DFT results

Pt2B [Pnnm] was studied in PET-MAD-S 1.6 (machine-learned potential), where its volume equals 13.1 Å³ per atom. Within SevenNet-l3i5 (machine-learned potential), AgCu [I41/amd] is found to have a volume of 15.0 Å³ per atom. W4S5Se3 [P3m1] (external pressure of 1.5 GPa) was studied in r2SCAN+D3(BJ), where its volume equals 18.3 Å³ per atom. Within WC, CdZn5S4Se2 [P3m1] (external pressure of 0.5 GPa) is found to have a volume of 20.9 Å³ per atom.